Computed values

r2SCAN+rVV10 gives amorphous Ge27Si20Te53 (remark: a learned potential made the glass) a dens. of 4.829 g/cm3, a Young's modulus E of 26.7 GPa, a CN_avg of 2.92, a mean bond length of 2.594 Å and a formation energy of 0.0571 eV atom⁻¹.

r2SCAN+rVV10 gives amorphous AsSeS (atomic ratio As:Se:S = 23:37:40) (remark: a learned potential made the glass) a dens. of 3.480 g/cm3, a Young's modulus E of 12.4 GPa, a CN_avg of 2.22, a mean bond length of 2.295 Å and a formation energy of 0.0232 eV atom⁻¹.

r2SCAN+rVV10 predicts that amorphous Hf$_{12}$Nb$_{9.7}$Y$_{9.7}$Si$_2$O$_{66.7}$ (remark: a learned potential made the glass) has a dens. of 6.516 g/cm3, a Young's modulus E of 121 GPa, a mean cation coordination number of 6.29, a mean bond length of 2.126 Å and a formation energy of -3.47 eV atom⁻¹.

r2SCAN+rVV10 gives amorphous Hf$_{19.5}$Zr$_{11.7}$Si$_{4.3}$O$_{51.6}$N$_{12.9}$ (remark: a learned potential made the glass) a dens. of 7.514 g/cm3, a Young's modulus E of 140 GPa, a mean cation coordination number of 5.89, a mean bond length of 2.092 Å and a formation energy of -3.17 eV atom⁻¹.